DFT results

Ag3PSe4 (I-42m) by DFT (r2SCAN) (remark: doubtful) => harmonic average of the effective mass of holes over crystal directions 0.705 m_0
WNbGeSi3 (P4mm), neutral N_i, 24-atom cell by DFT (r2SCAN) => displacement d_max of the most displaced host atom 0.170 Å
ZrSe2 (P-6m2) by HSE06+D3 => atomic volume 26.2 Å3/atom
RhMnHf2 (110) (Fm-3m), 4.5 Å film by PBEsol+SOC => surface energy σ 2.16 J/m2
MoW2Ta (010) (Immm), 8.9 Å film by hybrid DFT (HSE06) => density of states within about 0.2 eV of the Fermi energy 0.513 states/eV per atom
RbCsO2Cl (Cm) by MACE-MPA-0 (machine-learned potential) => lowest zone-centre optic mode frequency (negative when imaginary) 46.46 cm⁻¹
ZnRh5Fe4 (P4/mmm) by r²SCAN+rVV10 => density of states within about 0.2 eV of the Fermi energy 0.464 states/eV per atom, spin polarization P close to the Fermi level -67.47 %, largest on-site spin moment 3.461 μB
SnCsSb (110) (C2/m), 8.4 Å film by r²SCAN+SOC => E_vac − E_VBM 3.67 eV